compound, case, theory, remark, core-level In 3d binding-energy shift (relative to its element's mean in the defect-free film) [eV]
non-crystalline InGaZnO₄, "In atom (neighbours O at 2.04, 2.11 and 2.12 Å; H at 1.71 Å; nearest metal In at 3.23 Å; 1.71 Å from the defect) at an O vacancy holding one H (charge -1; as H on metal; the missing O was bonded to 3 In and 1 Zn; nearest metals Zn at 1.6 Å, In at 1.9 Å, In at 2.4 Å, In at 2.4 Å and Ga at 3.5 Å)", HSE06 ΔSCF on r2SCAN geometries, "not checked against measurements; a learned potential made the glass; metals trap two of the electrons, and in HSE06 such forms are almost never as stable as charge +1; without the cell's charged background, about 0.2 eV higher per unit of positive charge", 0.12